formula  symmetry  theory  result
VPO5  Pmmn  r2SCAN  net moment 0.00 μB per atom
Ba4ZnScOsMoO12  P4/mmm  r2SCAN+U+rVV10  bulk modulus 157 GPa
Y2CrC2(100)  Pnma  r2SCAN  surface energy 1.45 J/m²
Mn5TeCl9  P21212  r2SCAN+rVV10  shear modulus 21 GPa; Young's modulus 55 GPa